Formula & Theory & Remark & Result \\
\hline
Ca-ended CaTiO3(010)–Cr(110) interface & r2SCAN+rVV10 with HSE06 band edges & - & φ_Bn 0.09 eV \\
ZrBi/Ge(110) interface & r2SCAN with HSE06 band edges & this method failed its lab check & φ_Bn 0.32 eV; φ_Bp 0.33 eV \\
ErSi/Si(100) interface, with segregated Ag & r2SCAN with HSE06 band edges & this method failed its lab check; 4f levels left out & φ_Bn 0.38 eV; φ_Bp 0.74 eV \\
3C-Ag(111) on a monoclinic AlNbO4(110) substrate & r2SCAN+rVV10 with HSE06 band edges & this method failed a lab check: a barrier's change between two metals on one substrate & φ_Bn 1.24 eV; φ_Bp 3.87 eV \\
YC2 on InGaP2(001) & r2SCAN with HSE06 band edges & this method failed its lab check & φ_Bn 0.92 eV; φ_Bp 0.81 eV \\
HfIr3/InAlP2(001) interface & r2SCAN with HSE06 band edges & this method failed its lab check & φ_Bn 0.82 eV; φ_Bp 1.41 eV \\
LaCu2/4H-SiC(000-1) interface & r2SCAN with HSE06 band edges & this method failed its lab check & φ_Bn 2.53 eV; φ_Bp 0.61 eV \\
Ga0.7La0.3O1.5/Si gate stack & r2SCAN with hybrid band edges & a learned potential made the glass; this method failed its lab check & ΔE_c (Ga0.7La0.3O1.5 relative to Si) 0.481 eV; ΔE_v (barrier for holes) 3.467 eV \\